DFT results

* LaSF (P4/nmm), +1% biaxial strain in the (001) plane, other dimensions held: PET-MAD-S 1.6 (machine-learned potential) elastic strain energy 2.531 meV/atom, mean in-plane stress (negative in compression) 2.071 GPa
* Al1 F10 Ga1 Na4 (C2/m), +3.6% [100]/[010] shear strain: PET-OMat-S (machine-learned potential) elastic strain energy 0.906 meV/atom, σ_shear 0.613 GPa
* LN-type zinc metastannate, under uniaxial strain of +2.4% in the [11̄00] direction: PET-OMat-S (machine-learned potential) elastic strain energy 4.204 meV/atom, applied uniaxial stress (σ > 0 for tension) 4.782 GPa
* Zr6MoWN12 (Cm), +1.5% uniaxial strain along [010], other dimensions held: DFT-r2SCAN elastic strain energy 3.014 meV/atom, applied uniaxial stress (σ > 0 for tension) 5.505 GPa
* Cd5ZnSSe5 (P3m1), -3% biaxial strain in the (0001) plane: SevenNet-0 (machine-learned potential) elastic strain energy 11.65 meV/atom, mean in-plane stress (negative in compression) -2.170 GPa
* tetragonal calcium titanate perovskite, under uniaxial strain of -0.75% in the [110] direction: r2SCAN+D3(BJ) elastic strain energy 0.600 meV/atom, applied uniaxial stress (σ > 0 for tension) -2.336 GPa
* Bi6 La1 Y5 (C2/m), under uniaxial strain of -0.8% in the [100] direction: PET-MAD-S 1.6 (machine-learned potential) elastic strain energy 0.286 meV/atom, applied uniaxial stress (σ > 0 for tension) -0.356 GPa
* Au2 Ca1 Ge1 S2 Se2 (C2), (100) plane strained biaxially by -2.4%: MACE-MPA-0+D3(BJ) (machine-learned potential) elastic strain energy 3.069 meV/atom, mean in-plane stress (negative in compression) -0.879 GPa
* Ca2 Mo1 O5 (C2), -2.25% biaxial (001) strain at constant perpendicular cell length: SevenNet-0 (machine-learned potential) elastic strain energy 7.478 meV/atom, mean in-plane stress (negative in compression) -3.550 GPa
* Cd2 Hg2 Mg1 Se5 (I4̄m2), (001) plane strained biaxially by -0.8%: DFT-r2SCAN elastic strain energy 0.518 meV/atom, mean in-plane stress (negative in compression) -0.328 GPa
* Ag2 Au4 Y1 (I4/mmm), (001) plane strained biaxially by -1%: PET-MAD-S 1.6 (machine-learned potential) elastic strain energy 2.178 meV/atom, mean in-plane stress (negative in compression) -1.833 GPa
* In6 O12 W1 (R3̄), under uniaxial strain of +2.4% in the [0001] direction: PET-OMAD-S (machine-learned potential) elastic strain energy 3.995 meV/atom, applied uniaxial stress (σ > 0 for tension) 4.221 GPa
* C₆H₃I₂NSe₃ (P1̄), under uniaxial strain of -1.5% in the [010] direction: rVV10 elastic strain energy 0.154 meV/atom, applied uniaxial stress (σ > 0 for tension) -0.183 GPa
* YScTaNbO8 (P2), +3% uniaxial strain along [100]: MACE-MPA-0 (machine-learned potential) elastic strain energy 5.481 meV/atom, applied uniaxial stress (σ > 0 for tension) 4.867 GPa
* Al1 B4 N5 (I4̄), under uniaxial strain of +1.5% in the [001] direction: PET-MAD-S 1.6 (machine-learned potential) elastic strain energy 2.587 meV/atom, applied uniaxial stress (σ > 0 for tension) 8.178 GPa
* scheelite-type barium tungstate, under uniaxial strain of -2.4% in the [001] direction: DFT-r2SCAN elastic strain energy 2.083 meV/atom, applied uniaxial stress (σ > 0 for tension) -1.468 GPa